First-principles data

orthorhombic FePd3Pt2 (Cmmm, no. 65) | r²SCAN | unscreened plasma energy of free electrons: 5.75 eV | least unscreened plasma energy over polarisations: 5.26 eV | plasmonic quality −ε1/ε2 at 633 nm: 0.61 | sunlight absorbed by an opaque piece: 27 % | daylight through a 10 nm film: 16 % | width of hyperbolic range: 0.00 eV